DFT results

[r2SCAN-D4//ωB97X-D3(BJ)] gas-phase dissociative electron attachment e⁻ + n-C3F7 → C2F4 + CF3⁻, parent molecule: heptafluoropropyl radical (remark: not checked against measurements): thermochemical onset at 0 K = 0.28 eV
[r2SCAN] 4H-SiC, Ti(Si)-V(C), on the hexagonal site of C and the quasi-cubic site of Si, net spin 0 μB at charge 0 and 1 μB at charge -1 (remark: the spin is unsure; a lower electronic state was found; from an extrapolated curve; such barriers missed their lab check, and real ones can be far lower): classical electron capture barrier at charge 0 from the configuration coordinate diagram = 0.23 eV
[HSE06 on r2SCAN geometries] amorphous InGaZnO4, O atom (bonded to 2 In and 2 Zn; 3.44 Å from the defect) at interstitial H (charge -1; as a hydroxyl; nearest metals Zn at 2.4 Å, Zn at 2.4 Å, Zn at 2.5 Å, In at 2.7 Å and Ga at 2.8 Å) (remark: such values missed their lab check; a learned potential made the glass; metals trap two of the electrons, and in HSE06 such forms are almost never as stable as charge +1; includes a lasting rearrangement of the glass): C_Q(¹⁷O) = 1.14 MHz
[optB88-vdW//rev-vdW-DF2] CCHCHC(C)C_ads on iridium (211) (remark: the same calculation in rev-vdW-DF2 missed its lab check): formation energy referenced to gas-phase CH4 and H2 = 6.60 eV
[PBE0-D3(BJ)//ωB97X-D3(BJ)] the gas-phase dissociative electron attachment e⁻ + SiH(OH)3 → Si(OH)3⁻ + H (remark: not checked against measurements): thermochemical onset at 0 K = 2.70 eV
[r2SCAN-D4//ωB97X-D3(BJ)] dissociative ionization of gaseous AlF(OH) into Al(OH) + F⁺ + 2 e⁻ by electron impact (remark: not checked against measurements): thermochemical onset at 0 K = 22.41 eV
[HSE06 (partly with r2SCAN force constants) + T-matrix and Boltzmann transport] alpha-Al2O3, Be(Al), charge +3, Be relaxed off the site, no free-carrier scattering, 1e20 defects/cm³ (remark: the same calculation in r2SCAN missed its lab check on dopants that give free carriers; the defect's scattering is probably a little low): average rate of phonon scattering by defects at 2 THz = 1.7 ns⁻¹, average rate of phonon scattering by defects at 3 THz = 9.2 ns⁻¹, average rate of phonon scattering by defects at 4 THz = 39 ns⁻¹, average rate of phonon scattering by defects at 6 THz = 130 ns⁻¹, average rate of phonon scattering by defects at 8 THz = 200 ns⁻¹, average rate of phonon scattering by defects at 12 THz = 240 ns⁻¹
[PBE0-D3(BJ)] gaseous Ti(OMe)4(C2H4): μ = 1.26 D, energy of the highest occupied molecular orbital = -7.53 eV, calculated HOMO/LUMO gap, ΔEH-L = 6.83 eV, vibrational zero-point energy = 573.6 kJ mol⁻¹, standard-state entropy at 298 K = 631 J/(mol K), wavenumber of the strongest IR-active mode in the harmonic approximation = 1192 1/cm
[r2SCAN] amorphous Ga2O3 containing one interstitial O2 molecule, charge -2, as a peroxide ion, with O bonded to Ga at 1.92 Å, Ga at 2.20 Å, and O bonded to Ga at 1.91 Å, Ga at 2.13 Å (remark: a learned potential made the glass): O–O bond distance = 1.477 Å, highest harmonic LVM wavenumber of the defect in a rigid host = 875 1/cm, average Bader charge of those O atoms = -0.70 e
[r2SCAN+rVV10] a-SiN:H with 20 at.% H (Si44N62H26 model), one He atom (remark: not checked against measurements; the glass is a bond-switching model): energy of solution at the energetically preferred site (w.r.t. the free gas, negative means bound, median of 5 model cells) = 0.02 eV, median solution energy over 5 cells with zero-point correction (most favourable site in each, relative to the free gas, negative if bound) = 0.05 eV
[RPBE//rev-vdW-DF2] CH2CHCCH* dissociation to CH2CHCC* + H* at the (10-15) surface of ruthenium: activation barrier relative to the adsorbed reactant = 0.15 eV, Ea,app (from the gas-phase reactant) = -2.64 eV
[r2SCAN+rVV10] tetragonal (P42/nmc) ZrO2 with Mg on 6.25% of the cation sites and compensating vacancies on 3.12% of the O sites, stress-free, one quasi-random Zr30Mg2O62 cell: effective coordination number of Mg = 5.0, mean interatomic distance from Mg to its bonded neighbors = 2.073 Å, effective coordination number of Zr = 6.7, mean interatomic distance from Zr to its bonded neighbors = 2.152 Å, effective coordination number of O = 3.4, mean interatomic distance from O to its bonded neighbors = 2.149 Å
[ωB97M-V//ωB97X-D3(BJ)] gas-phase dissociative ionization e⁻ + Ge(CH2tBu)Cl3 → Ge(CH2tBu)Cl2⁺ + Cl + 2 e⁻ (remark: not checked against measurements): thermochemical onset at 0 K = 11.23 eV
[HSE06] tetragonal TiBaO3, Y(Ba) (remark: the perfect host is probably unstable at 0 K; a further charge may be stable; this method missed its lab check): highest stable charge state = 1 e, minimum stable charge state = 0.00 e
[r2SCAN] interstitial H in amorphous In-Ga-Zn oxide (In:Ga:Zn = 1:4:1), mean over sites (remark: a learned potential made the glass; probably too shallow; leaves out levels buried in the valence band, so may be too shallow): occupied Kohn-Sham level of H relative to the CBM, charge state -1 = -1.49 eV
[HSE06-D3//r2SCAN+rVV10] HF on bare Si(111)-(2×2) featuring adatoms and rest atoms, coverage 0.65 per nm², intact (remark: the same calculation in r2SCAN+rVV10 missed its lab check; at best metastable, as a reacted form is lower in r2SCAN+rVV10): adsorption energy (negative if bound) = -0.39 eV
[optB88-vdW//r2SCAN+rVV10] a-HfO2 with a surface OH coverage of 6.7 per nm², 1,3-dimethylimidazol-2-ylidene adsorbed, 1.19 nm² cell (remark: not checked against measurements; one patch of a glass that a learned potential made): energy change on adsorption of the intact molecule (negative if bound) = -1.74 eV
[PBEsol + a Boltzmann size-effect model] L12 ScAl3 (space group Pm-3m), averaged over orientations, single crystal with fully diffuse surfaces (remark: not checked against measurements; its bulk resistivity comes from a calculation that missed its lab check): film resistivity ρ at t = 5 nm, T = 295 K = 17.6 uOhm cm, film resistivity ρ at t = 10 nm, T = 295 K = 12.3 uOhm cm, film resistivity ρ at t = 20 nm, T = 295 K = 9.31 uOhm cm, film resistivity ρ at t = 50 nm, T = 295 K = 7.38 uOhm cm
[r2SCAN + one-dimensional multiphonon theory with HSE06 coupling] β-Si3N4 (space group P63/m), P on Si's site next to interstitial H, net spin 0 μB at charge +2 and 1 μB at charge +1, in a metastable form at charge +2 (remark: a lower electronic state was found; it has rearranged away from the named sites; one charge is never the lowest (negative U); the pair isn't bound at some charges; the carrier changes its orbital on the way; one vibration describes it poorly; such values missed their lab check badly, and real capture can be far faster): σp (direct multiphonon, 300 K, q = +1) = 4.1e-23 cm²
[binary-encounter-Bethe (BEB) theory on Hartree-Fock orbitals with an ωB97M-V threshold] gaseous RuF3, name: ruthenium trifluoride (remark: not checked against measurements; Hartree-Fock's electronic state may differ from DFT's): σ_max (total electron-impact ionization) = 6.84 Å², electron energy E_max at peak ionization cross section = 117 eV
[HSE06 on r2SCAN geometries] amorphous In-Zn oxide (In:Zn = 1:3), O vacancy (charge +1; the missing O was bonded to 4 Zn; nearest metals Zn at 1.7 Å, Zn at 2.0 Å, Zn at 2.4 Å, Zn at 2.5 Å and Zn at 3.4 Å) (remark: not checked against measurements; a learned potential made the glass; this form is never the stable one in HSE06): standard deviation σ of the entire In, Ga and H hyperfine pattern in ESR = 17.0 mT, square root of the second central moment of the full EPR spectrum due to In, Ga and H hyperfine interactions without the nucleus contributing most = 9.8 mT, fractional spin participation ratio in a supercell of approximately 150 atoms = 0.065
[detailed balance with unit sticking on optB88-vdW//rev-vdW-DF2] CH3CH2CH2CH3_ads on rhodium (211) (remark: the same calculation in rev-vdW-DF2 missed its lab check on binding energies): log10 k_des (s⁻¹) at 200 °C = 7.4, log10 k_des (s⁻¹) at 300 °C = 8.8, log10 k_des (s⁻¹) at 400 °C = 9.7
[scalar-relativistic r2SCAN] Fe + Br system (two neutral atoms in free space), lowest electronic state found, positive if the Br end is positive: net electric dipole at a pair distance of 0.25 Å = -0.46 D, net electric dipole at a pair distance of 0.3 Å = 0.95 D, net electric dipole at a pair distance of 0.35 Å = 0.30 D, net electric dipole at a pair distance of 0.4 Å = 2.66 D, net electric dipole at a pair distance of 0.45 Å = 2.73 D, net electric dipole at a pair distance of 0.5 Å = 3.10 D
[PBE0-D3(BJ)//ωB97X-D3(BJ)] gas-phase dissociative electron attachment e⁻ + C2H3F → CH2=CF⁻ + H, parent molecule: fluoroethylene (remark: not checked against measurements): thermochemical onset at 0 K = 3.31 eV
[r2SCAN+rVV10 on rescaled PBEsol geometries] Cu (space group Fm-3m), solute W on the (111) surface, unreconstructed, with the B step (close-packed, with a triangular microfacet), on the vicinal (332) surface with terraces 11.7 Å wide, one W per 7.6 Å of step (remark: not checked against measurements): terrace-to-step segregation energy (lowest-energy site on each, positive for enrichment at steps) = 0.51 eV, shift in step-edge energy per unit length for terrace-to-step transfer of tungsten = -67 meV/Å, log10 of the step-to-terrace site occupancy ratio (most stable site of each, dilute Boltzmann estimate at 25 °C) = 8.6, log10 of the step-to-terrace site occupancy ratio (most stable site of each, dilute Boltzmann estimate at 200 °C) = 5.4, log10 of the step-to-terrace site occupancy ratio (most stable site of each, dilute Boltzmann estimate at 400 °C) = 3.8
[ωB97M-V//ωB97X-D3(BJ)] WCl3(OH)⁻ formation by electron attachment to gas-phase WCl4(OH) with loss of a neutral chlorine atom (remark: not checked against measurements): thermochemical onset at 0 K = 0.97 eV
[scalar-relativistic MP2] Mo + Sn system (two neutral atoms in free space), lowest electronic state found, head-on collision, by centre-of-mass energy (remark: not checked against measurements): minimum interatomic separation R_min in a collision at 1 eV = 2.100 Å, minimum interatomic separation R_min in a collision at 3 eV = 1.949 Å, minimum interatomic separation R_min in a collision at 10 eV = 1.752 Å, minimum interatomic separation R_min in a collision at 100 eV = 1.209 Å, minimum interatomic separation R_min in a collision at 300 eV = 0.945 Å, minimum interatomic separation R_min in a collision at 1000 eV = 0.702 Å
[HSE06 on r2SCAN geometries] amorphous indium gallium zinc oxide with an atomic ratio of In:Ga:Zn = 2:2:1, O atom (bonded to 1 In and 2 Ga at 1.86 to 2.24 Å), defect-free, quenched sample 2 (remark: such values missed their lab check; a learned potential made the glass): C_Q(¹⁷O) = -3.31 MHz
[r2SCAN+rVV10] Mg/Ge co-substituted wurtzite GaN with cation-site fractions of 4.17% Mg and 4.17% Ge, stress-free, one quasi-random Ga44Mg2Ge2N48 cell: average Bader charge per Ga atom = 1.67 e, average Bader charge per Mg atom = 1.70 e, average Bader charge per Ge atom = 2.07 e, average Bader charge per N atom = -1.68 e
[rev-vdW-DF2] *WOCl4 + *Al → *WOCl3 + *AlCl on W(110) (remark: the barrier may be too low, as DFT didn't follow the whole path): d(W–Cl) at the transition state for the bond being cleaved = 2.47 Å, Cl-Al separation at the saddle point for the nascent bond = 2.97 Å, ν‡ (magnitude of the imaginary frequency, fixed slab) = 63 1/cm, total net Bader charge of the adsorbed species in the TS geometry = -1.40 e, ZPE(TS) − ZPE(reactant state) = -0.02 eV
[DD-RSH-CAM] MgO (space group Fm-3m), Sn on Mg's site (remark: a further charge may be stable): highest stable charge state = 2 e, minimum stable charge state = 0.00 e
[r2SCAN] Gd-doped wurtzite GaN with Gd on 33.3% of cation sites, stress-free, one quasi-random Ga32Gd16N48 cell (remark: the same calculation in r2SCAN+rVV10 missed its lab check): ε∞,⊥ = 6.23, ε∞ (E ∥ c) = 6.26